First-principles data

Calculations on BaPtAs (P213) with DFT-r2SCAN yield a net magnetic moment of 0.0 μB/atom.
Calculations on HfOSe (P213) with DFT-PBE yield a volume of 17 Å³/atom.